First-principles data

- Pt2NiAl [P4/mmm, no. 123]: hybrid DFT (HSE06) lowest optical phonon at the zone centre (negative if imaginary) 89.78 cm⁻¹
- B2Al2NAs3 [C2, no. 5]: DFT (r2SCAN) hole mass (harmonic mean over directions) 0.255 m_e, highest zone-centre vibration of the computed cell 764.3 cm⁻¹
- ordered ZrTe0.5Se0.5 [Imma, no. 74]: DFT (LDA) (remark: doubtful: it includes the strain energy of another functional's geometry) energy of mixing from ZrSe and ZrTe in the P4/nmm structure 35.35 meV/atom
- Pt2Ge [P-62m, no. 189], in the Ni2Ge lattice: hybrid DFT (HSE06) density of states within about 0.2 eV of the Fermi level 0.142 states/eV per atom
- Rh2Cu [I4/mmm], on the lattice of Au2Cu: DFT (r2SCAN) density of states within about 0.2 eV of the Fermi level 1.609 states/eV per atom, mean Fermi velocity 2.578 10⁵ m/s, Drude plasma energy (mean over directions) 4.915 eV, Drude plasma energy (in the basal plane) 5.196 eV, Drude plasma energy (along c) 4.300 eV, resistivity times mean free path, ρλ (mean over directions) 6.926 10⁻¹⁶ Ω m²
- La2Zr2BiPb [Imma, no. 74]: DFT-PBEsol density of states within about 0.4 eV of the Fermi level 1.134 states/eV per atom, shear modulus (Hill average) 23.72 GPa, Young's modulus (Hill average) 63.75 GPa, highest zone-centre vibration of the computed cell 193.7 cm⁻¹, energy of mixing from LaZrBi and LaZrPb in the P4/nmm structure -3.858 meV/atom, Poisson's ratio (Hill average) 0.344
- InScAl6N8 [P3m1, no. 156]: vdW-DF3-opt2 calculated smallest direct gap 1.466 eV
- NaCdPO4 (sodium cadmium phosphate) [I-4, no. 82], under biaxial strain of -1.5% in the (100) plane: DFT-PBEsol (remark: without LO-TO splitting) highest zone-center phonon frequency 1002 cm⁻¹